DFT results

According to LDA, Zn2STe (P3m1, trigonal) ((11-20)-plane biaxial strain: -1.5%) has a softest optical mode frequency at q = 0 (negative if unstable) of 43.81 cm^-1.
According to r2SCAN, Na2MoO4 (Fd-3m, cubic) (ε_[001] = +0.5%, uniaxial) has a softest optical mode frequency at q = 0 (negative if unstable) of 119.4 cm^-1, an average electronic part of the relative permittivity of 2.803, an isotropically averaged refractive index n(λ → ∞) of 1.674 and an optical birefringence (extraordinary minus ordinary) of 0.003. When unstrained Na2MoO4 (Fd-3m) is measured, the refractive index is 1.714.
According to AM05, RbCaBr2I (Pmma, orthorhombic) (in the CsCaBr2I lattice) has a softest optical mode frequency at q = 0 (negative if unstable) of -29.98 cm^-1.
At the PET-OMat-S+D3(BJ) (machine-learned potential) level, ZnSnN2 (R3m, rhombohedral) shows a softest optical mode frequency at q = 0 (negative if unstable) of 92.41 cm^-1.
At the GFN1-xTB (tight binding) level, In4Ga3AlN8 (Pm, monoclinic) shows a softest optical mode frequency at q = 0 (negative if unstable) of 62.99 cm^-1.
According to PET-OMat-S (machine-learned potential), CuAg2AuSn2 (P-3m1, trigonal) has a softest optical mode frequency at q = 0 (negative if unstable) of 20.44 cm^-1.
According to PBE, CuGaPCl (R3m) (+3% uniaxial strain along [0001]) has a softest optical mode frequency at q = 0 (negative if unstable) of 22.62 cm^-1.
At the PET-OMat-S (machine-learned potential) level, In2GaAs3 (I-4m2) (-1.2% biaxial strain in the (001) plane) shows a softest optical mode frequency at q = 0 (negative if unstable) of 49.19 cm^-1.
According to vdW-DF2, trigonal Te (P3221) (-2.25% biaxial strain in the (0001) plane, other dimensions held) (remark: doubtful: it relaxed to a cell whose proportions differ from the given one's by over 8%) has a softest optical mode frequency at q = 0 (negative if unstable) of 68.30 cm^-1.
According to PET-MAD-S 1.6 (machine-learned potential), Nb2Mo2CP3 (P3m1, trigonal) has a softest optical mode frequency at q = 0 (negative if unstable) of 110.0 cm^-1.
At the PET-OMAD-S (machine-learned potential) level, RuCuAl4 (P4/mmm) shows a softest optical mode frequency at q = 0 (negative if unstable) of 113.0 cm^-1.
At the PBEsol level, rhombohedral Sb ((0001)-plane biaxial strain: -2%) shows a softest optical mode frequency at q = 0 (negative if unstable) of 104.0 cm^-1.
At the SevenNet-0 (machine-learned potential) level, an isolated sheet of PtSe2 (-1% equibiaxial in-plane strain) shows a softest optical mode frequency at q = 0 (negative if unstable) of 110.8 cm^-1.
At the MACE-MPA-0+D3(BJ) (machine-learned potential) level, beta-Sn3N4 (P63/m) shows a softest optical mode frequency at q = 0 (negative if unstable) of -79.52 cm^-1.
According to PET-MAD-S 1.6 (machine-learned potential), PbHfSb2S2 (P4mm, tetragonal) has a softest optical mode frequency at q = 0 (negative if unstable) of -74.10 cm^-1.
According to PET-OMat-S (machine-learned potential), TlAlSSe (R3m) (+2.25% biaxial strain in the (0001) plane) has a softest optical mode frequency at q = 0 (negative if unstable) of 37.77 cm^-1.
At the LDA level, L12 ScAl3 ((001)-plane biaxial strain: +1.5%) shows a softest optical mode frequency at q = 0 (negative if unstable) of 230.8 cm^-1.
According to PBEsol, LiPtCdGa (F-43m, cubic) has a softest optical mode frequency at q = 0 (negative if unstable) of 125.5 cm^-1.
At the GFN1-xTB (tight binding) level, WMoSe4 (P-6m2, hexagonal) ((0001)-plane biaxial strain: +3%) shows a softest optical mode frequency at q = 0 (negative if unstable) of 17.05 cm^-1.
According to GFN1-xTB (tight binding), Al2PAs (P3m1, trigonal) has a softest optical mode frequency at q = 0 (negative if unstable) of 44.22 cm^-1.
According to PET-OMat-S (machine-learned potential), Ta2NbVO10 (Pm, monoclinic) has a softest optical mode frequency at q = 0 (negative if unstable) of -78.54 cm^-1.
According to MACE-MPA-0 (machine-learned potential), ScYAl2O6 (R3, rhombohedral) has a softest optical mode frequency at q = 0 (negative if unstable) of 146.1 cm^-1.
According to PET-OMat-S (machine-learned potential), Pd4GeSi (P-6m2) has a softest optical mode frequency at q = 0 (negative if unstable) of -99.16 cm^-1.
According to SevenNet-l3i5 (machine-learned potential), GaIn3P2Sb2 (R3m, rhombohedral) has a softest optical mode frequency at q = 0 (negative if unstable) of 27.13 cm^-1.
At the PET-MAD-S 1.6 (machine-learned potential) level, PtAgCuAl (Pmmm, orthorhombic) shows a softest optical mode frequency at q = 0 (negative if unstable) of 86.98 cm^-1.
At the MACE-MPA-0 (machine-learned potential) level, ZrSi5N8 (R-3m, rhombohedral) shows a softest optical mode frequency at q = 0 (negative if unstable) of 114.7 cm^-1.
At the PBE+D3(BJ) level, rock salt NaH ((001)-plane biaxial strain: +2%) (remark: doubtful) shows a softest optical mode frequency at q = 0 (negative if unstable) of 511.3 cm^-1.
According to MACE-MPA-0 (machine-learned potential), MnCoSb2As2 (Pm, monoclinic) has a softest optical mode frequency at q = 0 (negative if unstable) of 93.55 cm^-1.
According to LDA, HgCl2 (R-3m, rhombohedral) has a softest optical mode frequency at q = 0 (negative if unstable) of 71.80 cm^-1.
According to SevenNet-0 (machine-learned potential), NbFe6Pb6 (P6/mmm, hexagonal) has a softest optical mode frequency at q = 0 (negative if unstable) of -57.13 cm^-1.
According to PET-OMat-S (machine-learned potential), Ti2PdNiSi4 (Pm, monoclinic) has a softest optical mode frequency at q = 0 (negative if unstable) of 88.11 cm^-1.
According to r2SCAN, SD-Li2PNO2 has a softest optical mode frequency at q = 0 (negative if unstable) of 202.7 cm^-1, an average electronic part of the relative permittivity of 2.854 and an isotropically averaged refractive index n(λ → ∞) of 1.689.